Simulation summary

Calculations on Tl3InCu2Cl4Br4 [Amm2] with PBEsol yield a mean bond length at the In site for 9-fold coordination of 3.269 Å.